Calculated properties

Crystal; Space group; Functional; Result
Ta8GaP3; P422, tetragonal; HSE06; near-Fermi-level density of states (DOS, window half-width ≈ 0.4 eV) 0.400 states/eV per atom
CrAl12; Im-3; PBEsol+SOC; near-Fermi-level density of states (DOS, window half-width ≈ 0.4 eV) 0.402 states/eV per atom
SrFeCr2O8; P-3m1, trigonal; mTASK; "near-Fermi-level density of states (DOS, window half-width ≈ 0.4 eV) 0.263 states/eV per atom; spin polarisation of the electronic states near the Fermi level -99.97 %; max. atomic spin moment m_s 4.133 μB"
Cr4ZrSe8; P-3m1, trigonal; r2SCAN; "near-Fermi-level density of states (DOS, window half-width ≈ 0.4 eV) 0.304 states/eV per atom; spin polarisation of the electronic states near the Fermi level 55.63 %; max. atomic spin moment m_s 3.037 μB"